Simulation summary

harmonic transition-state theory on r2SCAN+rVV10//rev-vdW-DF2 gives H₂O(a) → OH(a) + H(a) on the Rh(111) facet (remark: the same calculation in rev-vdW-DF2 missed its lab check on barriers; the slab's lower magnetic state isn't used) a log₁₀ of the forward rate constant kf (s⁻¹) at 200 °C of 3.9, a log₁₀ of the forward rate constant kf (s⁻¹) at 300 °C of 5.4, a log₁₀ of the forward rate constant kf (s⁻¹) at 400 °C of 6.4, a log₁₀(k_−1/s⁻¹), reverse step, per site with θ = 1 for each reacting adsorbate, T = 300 °C of 4.1 and a log10 of the reactive sticking coefficient at 300 °C of -4.2.